| crystal | system | method | remark | ¹⁷O quadrupolar coupling constant C_Q [MHz] |
|---|---|---|---|---|
| a-InGaZnO4 (low density, 5.24 g/cc) | O atom (bonded to 1 In, 1 Ga and 1 Zn; 2.86 Å from the defect) at an O vacancy holding one H (charge -1; as H on metal; the missing O was bonded to 2 In and 1 Zn; nearest metals In at 1.6 Å, In at 1.8 Å, Zn at 2.2 Å, Zn at 2.6 Å and In at 3.4 Å) | LAK on r²SCAN geometries | such values missed their lab check; a learned potential made the glass; metals trap two of the electrons, and in HSE06 such forms are almost never as stable as charge +1 | 4.46 |